DFT results

RPBE gives the (0001) surface of Y4Ir2Cl (R-3m) a ΔE_ads of undissociated N2 at the RPBE level of -0.24 eV.

RPBE predicts that the (001) surface of Hf2Pd2Au (Cmcm) has a ΔE_ads of undissociated N2 at the RPBE level of -0.79 eV.

RPBE gives the (001) facet of Ru6HfCaB4 (Pmmm) a ΔE_ads of undissociated N2 at the RPBE level of -1.12 eV.

RPBE predicts that the (001) surface of TiNb2C (C2/m) has a ΔE_ads of undissociated N2 at the RPBE level of -3.46 eV.

RPBE predicts that the (001) surface of Sr2Cd3Ga (Cm) has a ΔE_ads of undissociated N2 at the RPBE level of -0.14 eV.

RPBE gives the (001) facet of InTcZr2 (P4/mmm) a ΔE_ads of undissociated N2 at the RPBE level of -1.68 eV.

RPBE gives the (130) facet of InZr3N (Cmcm) a ΔE_ads of undissociated N2 at the RPBE level of -1.50 eV.

RPBE predicts that the (001) facet of GaCo5Mn6 (Cmmm) has a ΔE_ads of undissociated N2 at the RPBE level of -0.19 eV.

RPBE gives the (010) facet of MnK2P2 (Ibam) a ΔE_ads of undissociated N2 at the RPBE level of -0.06 eV.

RPBE gives the (111) surface of WPt (Fd-3m) a ΔE_ads of undissociated N2 at the RPBE level of -0.59 eV.

RPBE gives the (100) surface of ZrZn (Pm-3m) a ΔE_ads of undissociated N2 at the RPBE level of -3.69 eV.

RPBE predicts that the (10-10) facet of CoW (P63/mmc) has a ΔE_ads of undissociated N2 at the RPBE level of -0.79 eV.

RPBE predicts that the (211) facet of Ga3Dy (Pm-3m) has a ΔE_ads of undissociated N2 at the RPBE level of -0.31 eV.

RPBE predicts that the (40-1) facet of Ni8Si2P (C2/m) has a ΔE_ads of undissociated N2 at the RPBE level of -0.77 eV.

RPBE predicts that the (01-12) facet of Ti2MnSr3O9 (P-3m1) has a ΔE_ads of undissociated N2 at the RPBE level of -0.12 eV.

RPBE predicts that the (110) facet of FeMn3 (Pmmm) has a ΔE_ads of undissociated N2 at the RPBE level of -0.58 eV.

RPBE predicts that the (001) surface of La3Ir2Cu (Pnma) has a ΔE_ads of undissociated N2 at the RPBE level of -0.46 eV.

RPBE predicts that the (114) facet of Al3ZrSc12 (P4/mmm) has a ΔE_ads of undissociated N2 at the RPBE level of -3.13 eV.

RPBE gives the (0001) facet of Rh3Sm2Ge (R-3m) a ΔE_ads of undissociated N2 at the RPBE level of -0.56 eV.

RPBE gives the (10-10) facet of ordered Zr0.5Ti0.5As (P63mc) a ΔE_ads of undissociated N2 at the RPBE level of -0.21 eV.